| Crystal | Case | Theory | Remark | Rh–C distance in the transition state, breaking bond [Å] | TS imaginary mode frequency with a frozen slab (absolute value) [cm^-1] | q_ads(TS), net Bader charge [e] | ΔZPE‡ (forward) [eV] |
|---|---|---|---|---|---|---|---|
| dissociation step *Rh(CH2CHCH2)(CO)2 → *Rh(CO)2 + *CH2CHCH2 on H/Rh(111) with 9.9 H atoms per nm² already on the surface | simulation cell of 1.01 nm² in the surface plane | rev-vdW-DF2 | the barrier may be too high, as the path starts above the reactants' lowest state | 3.10 | 54 | -0.23 | -0.05 |